DFT results

MeOH adsorbed on bare Cu2O(111) (coverage 0.81 per nm², intact) was studied in r²SCAN+rVV10, where its min. d(O–Cu), adsorbate O to surface Cu equals 1.92 angstrom, its r_min(H···O), hydrogen bond O–H···O with adsorbate as H donor equals 1.89 angstrom, its maximum change in C–O bond length upon adsorption equals 0.026 angstrom, its maximum change in O–H bond length upon adsorption equals 0.025 angstrom and its maximum change in C–H bond length upon adsorption equals -0.005 angstrom.
Within r2SCAN, an O atom (bonded to 4 In at 2.17 to 2.48 Å) in amorphous In-Zn mixed oxide with a molar In-to-Zn ratio of 5:1 (defect-free, quenched sample 1) (remark: such values missed their lab check; a learned potential made the glass) is found to have a ¹⁷O quadrupolar coupling constant C_Q of -1.95 MHz and a η (EFG) of 0.38.